Calculated properties

Crystal  Space group  Case  Method  Remark  Result
amorphous ZnSnO₃ with one added Ir atom  -  in charge state -1, EF = (E_VBM + E_CBM)/2, averaged over the most favourable site per cell  PBEsol on r2SCAN geometries  not checked against measurements; a learned potential made the glass  formation energy in the Ir-rich limit (bulk Ir reference) 3.12 eV; solution energy relative to a free Ir atom -5.25 eV
Os₂Al₃  I4/mmm, no. 139  freestanding 1.88 nm (101) film, atomic layers: 31, termination: Al on both faces, as-cut spacing to next Al layer: 0.59 Å, temperature: 300 K, transport direction: [010]  r2SCAN  not checked against measurements; magnetic here, unlike the bulk, perhaps spuriously; functionals differ widely on its moments  ballistic conductance per unit width G/W 10.3 G₀/nm; specific ballistic conductance Gb/A 0.423 ×10¹⁵ S/m²; conductance per unit cross section relative to bulk in the ballistic limit 0.792; conductivity relative to bulk at the same constant relaxation time 0.601; majority-spin ballistic conductance fraction G_maj/(G_maj + G_min) 53 %
SiH2Cl2 adsorbed on bare anatase TiO2(001)  -  coverage 0.78 per nm², reacted: split into SiH2Cl (on O and Ti) and Cl (on Ti), 1 Si-Cl bond opened  ωB97M-V//r2SCAN+rVV10  not checked against measurements; the real surface's reconstruction is left out; the surface is metastable, as it has a lower form; other products may be lower  reactive adsorption energy from the gas (negative if exothermic) -2.68 eV
gaseous GeEt3Cl  -  name: chlorotriethylgermane  binary-encounter-Bethe (BEB) theory on G0W0 levels//ωB97X-D3(BJ)  not checked against measurements  total electron impact ionisation cross-section at 12 eV 0.711 Å²; total electron impact ionisation cross-section at 15 eV 3.45 Å²; total electron impact ionisation cross-section at 20 eV 9.50 Å²; total electron impact ionisation cross-section at 30 eV 18.0 Å²; total electron impact ionisation cross-section at 50 eV 24.4 Å²; total electron impact ionisation cross-section at 70 eV 25.4 Å²